DFT results

## orthorhombic ordered Hf0.25Zr0.75N (space group Imm2, no. 44), nitrogen-site chlorine (next to 2 Hf and 4 Zr), 25% Cl-doped
r²SCAN results
cell length a: 3.222 Å
b-axis lattice constant: 11.77 Å
c: 5.685 Å
average distance from the impurity site to the 6 nearest atoms: 2.557 Å
relative variation of the volume per atom: 12.81 %

## monoclinic Cl6CoIr (space group C2, no. 5)
LDA results
remark: doubtful: it includes the strain energy of another functional's geometry
formation energy from the elements: -0.81 eV/atom

## MgCd (space group P3m1), neutral Cd vacancy (site 3 of 3), 24-atom cell, Mg-rich
MACE-MPA-0 (machine-learned potential) results
formation enthalpy: 0.51 eV

## trigonal GeSiSn (space group P3m1, no. 156), neutral copper at an interstitial site, 24-atom simulation cell
PBEsol results
maximum atomic displacement in the host lattice: 0.033 Å